First-principles data

We ran r2SCAN on HSE06 geometries on Ga on the N site in wurtzite gallium nitride (space group P6$_{3}$mc, hexagonal) (charge +3, spin 1/2, about Cs symmetry, nucleus: Ga with 3 N at 1.89 Å, 3.38 Å from the atom with the most spin) (remark: this charge is never the stable one; the isotropic part lacks core polarization; in a test radical the isotropic part was over 25% off the all-electron value) and found that its isotropic ⁶⁹Ga hyperfine coupling a is 45.6 MHz and its axial ⁶⁹Ga hyperfine coupling b (A∥ = a + 2b) is 6.62 MHz.